{"compound": "BN", "space_group": "F-43m", "system": "Be on B's site next to a vacancy of N, charge +1, spin 1/2, about C3v symmetry, nucleus: B with 4 N at 1.52 to 1.59 Å, 2.58 Å from the atom with the most spin, mean of 6 alike", "method": "HSE06", "remark": "in a test radical the isotropic part was over 25% off the all-electron value", "¹¹B Fermi contact term A_iso [MHz]": 1.14, "dipolar hyperfine coupling T of ¹¹B (A∥ = a_iso + 2T) [MHz]": 0.62}
{"compound": "amorphous InZnO_x (In/Zn = 1/2)", "system": "O atom (neighbours Zn at 2.00 Å (which has 4 O), Zn at 2.03 Å (5 O), In at 2.13 Å (5 O), In at 2.19 Å (5 O)), defect-free, melt-quenched sample 3", "method": "LAK ΔSCF on r2SCAN geometries", "remark": "not checked against measurements; a learned potential made the glass", "O 1s core-level binding energy shift relative to the O average in the defect-free film [eV]": 0.11}
{"compound": "monoclinic gallia", "system": "Li substitutional on Ga, spin-1 defect with charge 0, at the gallium site surrounded by 4 oxygen atoms at an average of 1.84 Å, symmetry close to C1", "method": "DD-PBE0 on HSE06 geometries", "total spin population on the Ga atoms [electrons]": -0.04, "total spin population on the Li atoms [electrons]": -0.01, "total spin population on the O atoms [electrons]": 2.04}
{"compound": "the reaction Mo((CH3)3CN)2(N(CH3)2)2* → Mo(CH3C(CH2)(CH3)N)((CH3)3CN)(N(CH3)2)2* + H* on Mo(321) precovered with 7.8 O per nm²", "system": "1.67 nm² cell", "method": "RPBE//rev-vdW-DF2", "remark": "the layer rearranges into a higher form than its reference, and a lower one may exist; it may split as it lands; the reactant is unbound in this method, so this means little", "ETS − EIS, with the adsorbed reactant as initial state [eV]": 0.90}
{"compound": "the aqueous oxidation of the Si-Si bond of Si(SiH3)3-SiH3 (a cluster model of silicon) by H2O2 with HCl", "system": "3 further explicit waters, etchant at 1 mol/L, its parts already together, one-step oxidation", "method": "ωB97M-V/SMD//B3LYP-D4", "remark": "this method missed its lab check", "free energy of the pre-reaction complex with respect to the isolated reactants at 25 °C [kJ mol⁻¹]": 25.1, "ΔGTS relative to separated reactants, 2 Si-O bond formations, Si-Si scission, O-O scission and transfer of 2 H, 25 °C [kJ mol⁻¹]": 127.7, "ΔG of the product complex vs. separated reactants (25 °C) [kJ mol⁻¹]": -448.4}
{"compound": "copper dialuminide", "space_group": "I4/mcm", "system": "vacancy-mediated Re diffusion, substitutional on the Al site, paired with an Al vacancy, chemical potentials limited by the elemental phases or spontaneous vacancy formation, competing compounds neglected", "method": "RPBE on r2SCAN geometries", "remark": "the same calculation in r2SCAN missed its lab check; diffusion in real samples may be far faster", "activation energy of diffusion with equilibrium vacancies, Cu-rich [eV]": 2.03, "activation energy of diffusion with equilibrium vacancies, Al-rich [eV]": 2.26}
{"compound": "MFM capacitor at 0 V (ferroelectric: Pca21 Hf0.5Zr0.5O2 (111), both electrodes: Pt (111))", "system": "6 cation planes thick, ordered alloy, fcc Pt strained to fit the film, abrupt single-domain model, polarization counted from cubic fluorite, polarized from bottom to top, with one O vacancy just under cation plane 6 from the bottom (by its place in the cubic fluorite), on a site that is fourfold in the bulk, one per 45 Å², neutral cell", "method": "r2SCAN+rVV10", "remark": "not checked against measurements; an electrode reconstructed", "relaxed vacancy–Zr nearest-neighbor distance [Å]": 2.34, "relaxed vacancy–O nearest-neighbor distance [Å]": 2.02, "relaxed vacancy–Hf nearest-neighbor distance [Å]": 2.32}
{"compound": "initially bare monoclinic HfO2(-111), after adding 10.7 HF per nm²", "system": "one impact of a neutral 25 eV Ar atom, incident along the normal, aimed at a point 0.1 Å from the highest Hf atom, on a line that passes 1.08 Å from F 1.5 Å above the top and 1.79 Å from F 0.9 Å above the top, slab at 0 K", "method": "r2SCAN molecular dynamics", "remark": "the total energy wasn't well conserved; one trajectory, not a mean", "E_kin of the remaining atoms at the final time step (501 fs) [eV]": 5.00, "ΔE_pot(t_end = 501 fs) [eV]": 9.32, "final energy loss to the surrounding solid through damping after 501 fs [eV]": 7.12}
{"compound": "titanium", "space_group": "P6_3/mmc", "system": "substitutional Pd", "method": "PBEsol on r2SCAN geometries", "remark": "not checked against measurements", "heat of solution of Pd from bulk palladium [eV]": -0.92}
{"compound": "(110) face of bare niobium", "system": "ordered monolayer of the thiol C10H5F17S (R-SH → RS* + ½ H2, R = 1H,1H,2H,2H-perfluorodecyl)", "method": "rev-vdW-DF2", "remark": "this kind of calculation missed its lab check", "packing density with the lowest energy per molecule among 2.61, 3.26 and 3.72 [molecules/nm²]": 2.61}
{"compound": "bare rutile SnO2(110)", "system": "ordered monolayer of the thiol C11H24OS (R-SH → RS* + H*, R = 11-hydroxyundecyl, H* on a surface anion), 1-molecule cell, 2.33 molecules/nm²", "method": "optB88-vdW on rev-vdW-DF2 geometries", "remark": "this kind of calculation missed its lab check; sensitive to the slab's thickness; such changes were mostly too negative", "ΔΦ (vacuum level shift, no band bending) [eV]": -0.28}
{"compound": "gaseous ReO3(NH2)", "system": "name: amidotrioxorhenium", "method": "binary-encounter-Bethe (BEB) theory on G0W0 levels//ωB97X-D3(BJ)", "remark": "not checked against measurements", "electron-impact TICS at 100 eV [Å²]": 11.5, "electron-impact TICS at 200 eV [Å²]": 9.86, "electron-impact TICS at 500 eV [Å²]": 6.15, "electron-impact TICS at 1000 eV [Å²]": 3.82}
{"compound": "a-In2O3", "system": "In atom (bonded to 6 O at 2.09 to 2.32 Å), defect-free, melt-quenched sample 5", "method": "r2SCAN with semicore states", "remark": "such values missed their lab check, which had only other elements; a learned potential made the glass", "¹¹⁵In quadrupolar coupling constant C_Q [MHz]": 90}
{"compound": "amorphous InZnO_x (In/Zn = 2/1)", "system": "O atom (bonded to 3 In and 1 Zn; 2.83 Å from the defect) at interstitial H (charge -1; as H on metal; nearest metals In at 1.9 Å, In at 2.0 Å, Zn at 2.5 Å, Zn at 2.8 Å and In at 3.0 Å)", "method": "r²SCAN", "remark": "not checked against measurements; a learned potential made the glass; usually not the lowest form at this charge; without the cell's charged background, about 0.2 eV higher per unit of positive charge; with the core hole its sign may differ", "initial-state ΔBE(O 1s) vs. the O mean in the defect-free film [eV]": -0.12, "O 1s binding energy shift in the initial-state approximation, relative to the same atom without the defect [eV]": -0.12}
{"compound": "reaction Ni(tmeda)Cl2* → Ni(tmeda)Cl* + Cl* on Ni/Si-terminated NiSi(111) precovered with 5.2 Cl per nm²", "system": "1.54 nm² cell, tmeda: tetramethylethylenediamine", "method": "RPBE//rev-vdW-DF2", "remark": "the layer rearranges into a higher form than its reference, and a lower one may exist; the search may have missed a lower arrangement of the layer; may be bound too weakly, as this method favours another spin; the reactant is unbound in this method, so this means little", "ETS − EIS, with the adsorbed reactant as initial state [eV]": 0.17}
{"compound": "amorphous InGaO_x (In/Ga = 1/2)", "system": "Ga atom (neighbours O at 1.79, 1.82 and 1.91 Å; nearest metal Ga at 2.91 Å; 1.79 Å from the defect) with the most spin in its sphere at an O vacancy (charge +1; the missing O was bonded to 3 Ga; nearest metals Ga at 1.6 Å, Ga at 1.8 Å, Ga at 2.1 Å, In at 3.1 Å and Ga at 3.6 Å)", "method": "HSE06 on r2SCAN geometries", "remark": "a learned potential made the glass; it may ionize in a larger cell; this form is never the stable one in HSE06", "s-like net spin within the atom's PAW radius [electrons]": 0.043, "p contribution to the atom's net spin in its projector augmented-wave (PAW) sphere [electrons]": 0.056, "local d spin magnetization in the PAW sphere [electrons]": 0.020}